We ran r2SCAN+rVV10 on a cubic GaP (110)/cubic LuNiSb (110) junction and found that its ideal work of separation (W_sep) is 1.52 J m-2, its shortest nearest-neighbor distance across the interface is 2.29 angstrom and its interface dipole potential is 0.884 eV.
When a rock-salt KF (100)/orthorhombic SrV₂O₆ (001) junction is calculated with r2SCAN+rVV10, the ideal work of separation (W_sep) is 0.458 J m-2, the shortest nearest-neighbor distance across the interface is 2.37 angstrom and the interface dipole potential is -1.98 eV.
When a tetragonal K₂MgH₄ (001)/trigonal La₂O₃ (0001) junction is calculated with r2SCAN+rVV10, the ideal work of separation (W_sep) is 0.312 J m-2, the shortest nearest-neighbor distance across the interface is 2.76 angstrom and the interface dipole potential is -0.692 eV.
We ran r2SCAN+rVV10 on Fm-3m Au(111) on Fm-3m LiH(100) (remark: this method failed a lab check: work of separation) and found that its ideal work of separation (W_sep) is 0.741 J m-2.
When hafnium cobalt antimonide (Hf₆CoSb₂) [P6̄2m, hexagonal] is calculated with r2SCAN meta-GGA, the crystallographic density Dx is 12.42 g cm⁻³, the energy above the lowest-energy combination of other phases is -48 meV per atom, the E_coh is 5.84 eV atom⁻¹ and the DOS(EF) is 0.54 per eV per atom.
We ran r2SCAN+rVV10 with HSE06 band edges on cubic BaO (100)/orthorhombic LaScO₃ (001) and found that its valence band offset Ev(BaO) − Ev(LaScO₃) is 0.891 eV and its conduction band offset Ec(BaO) − Ec(LaScO₃) is -1.72 eV.
We ran r2SCAN+rVV10 with HSE06 band edges on Fm-3m MgO(100) on I4/mmm Ba3In2O6(001) and found that its valence band offset Ev(MgO) − Ev(Ba₃In₂O₆) is 0.102 eV and its conduction band offset Ec(MgO) − Ec(Ba₃In₂O₆) is 4.68 eV.
When TeO3 [R32] is calculated with r2SCAN+rVV10, without spin-orbit coupling, over all directions, the CBM effective mass is 0.36 m₀.
When a rock-salt MgO (100)/cubic ScAuSn (100) junction is calculated with r2SCAN+rVV10, the ideal work of separation (W_sep) is 0.562 J m-2, the shortest nearest-neighbor distance across the interface is 2.42 angstrom and the interface dipole potential is -0.942 eV.
When a hexagonal TiB₂ (0001)/hexagonal GaN (101̄0) junction is calculated with r2SCAN+rVV10 (remark: this method failed a lab check: work of separation), the ideal work of separation (W_sep) is 3.43 J m-2.
When BiGaGe₇O₁₈ [P1̄, triclinic] is calculated with HSE06 hybrid DFT, the computed SOC-corrected band gap is 2.47 eV.
When a tetragonal ZnSiAs₂ (110)/orthorhombic BaSiN₂ (010) junction is calculated with r2SCAN+rVV10, the ideal work of separation (W_sep) is 0.505 J m-2, the shortest nearest-neighbor distance across the interface is 3.41 angstrom and the interface dipole potential is 2.92 eV.
We ran r2SCAN+rVV10 with HSE06 band edges on ε-GaSe (0001)/trigonal SnS₂ (0001) and found that its valence band offset Ev(GaSe) − Ev(SnS₂) is 1.88 eV and its conduction band offset Ec(GaSe) − Ec(SnS₂) is 1.38 eV.
We ran r2SCAN meta-GGA on ZnGaTiN3 [Cc] and found that its bulk modulus K is 178 GPa.
We ran HSE06+SOC on the In₀.₅₆₂₅Al₀.₁₂₅Ga₀.₃₁₂₅As/In₀.₆₈₇₅Al₀.₃₁₂₅P heterojunction, pseudomorphic on InP(001) and found that its conduction band offset Ec(In₀.₆₈₇₅Al₀.₃₁₂₅P) − Ec(In₀.₅₆₂₅Al₀.₁₂₅Ga₀.₃₁₂₅As) is 0.650 eV, its valence band offset Ev(In₀.₅₆₂₅Al₀.₁₂₅Ga₀.₃₁₂₅As) − Ev(In₀.₆₈₇₅Al₀.₃₁₂₅P) is 0.414 eV, its computed band gap Eg of In₀.₅₆₂₅Al₀.₁₂₅Ga₀.₃₁₂₅As is 0.771 eV and its computed band gap Eg of In₀.₆₈₇₅Al₀.₃₁₂₅P is 1.83 eV.
When cubic Rb₂PtCl₆ (110)/cubic Cs₂PtCl₆ (110), fit 2 is calculated with r2SCAN+rVV10 with HSE06 band edges, the valence band offset Ev(Rb₂PtCl₆) − Ev(Cs₂PtCl₆) is 0.0690 eV and the conduction band offset Ec(Rb₂PtCl₆) − Ec(Cs₂PtCl₆) is -0.0704 eV.
When monoclinic As₂Te₃ (001)/monoclinic As₂S₃ (010) is calculated with r2SCAN+rVV10 with HSE06 band edges, the valence band offset Ev(As₂Te₃) − Ev(As₂S₃) is 1.39 eV and the conduction band offset Ec(As₂Te₃) − Ec(As₂S₃) is -0.654 eV.
We ran r2SCAN+rVV10 with HSE06 band edges on cubic CeO₂ (110)/monoclinic Cu₂GeSe₃ (010) and found that its valence band offset Ev(CeO₂) − Ev(Cu₂GeSe₃) is -2.34 eV and its conduction band offset Ec(CeO₂) − Ec(Cu₂GeSe₃) is 0.658 eV.
We ran r2SCAN+rVV10 on a cubic CsCl (110)/double perovskite Ca₃WO₆ (101̄) junction and found that its ideal work of separation (W_sep) is 0.601 J m-2, its shortest nearest-neighbor distance across the interface is 2.83 angstrom and its interface dipole potential is -1.51 eV.
When a fcc Ag (100)/cubic RuAl (100) junction, fit 3 is calculated with r2SCAN+rVV10, the ideal work of separation (W_sep) is 3.68 J m-2, the shortest nearest-neighbor distance across the interface is 2.83 angstrom and the contact potential difference is -0.0355 eV.
We ran HSE06+SOC on the ZnSe/AlP heterojunction, pseudomorphic on GaAs₀.₃₃P₀.₆₇(110) (remark: this method failed a lab check: barrier for electrons) and found that its conduction band offset Ec(AlP) − Ec(ZnSe) is -0.282 eV.
We ran r2SCAN+rVV10 with HSE06 band edges on KBr (110) with a TiN (001) overlayer and found that its barrier height ΦBn is 1.36 eV.
We ran r2SCAN+rVV10 with HSE06 band edges on F-43m GaAs(100) on C2/m Al2O3(100) and found that its valence band offset Ev(GaAs) − Ev(Al₂O₃) is 4.02 eV and its conduction band offset Ec(GaAs) − Ec(Al₂O₃) is -1.31 eV. As measured, the interface of GaAs with Al2O3 has a valence band offset of 3.67 eV (GaAs's edge is the higher, film, HR-XPS core-level) and a conduction band offset of 2.09 eV (Al2O3's edge is the higher, (100) face, ALD film on S-passivated n-GaAs, XPS and energy loss).
When Cd₃TeS₂ [Fdd2, orthorhombic] is calculated with HSE06 hybrid DFT, the hole Fermi surface complexity factor (HSE06) is 0.9, the HSE06 hole effective mass along the lightest direction is 0.61 m₀, the largest eigenvalue of the HSE06 hole effective mass tensor is 1.66 m₀, the minimum same-k energy spacing between the topmost valence band and the next near the valence band maximum in HSE06 is 0.04 eV, the assured Nv*K* for holes (HSE06) is 0.9 and the assured hole DOS mass mdh calculated with the HSE06 hybrid functional is 0.77 m₀.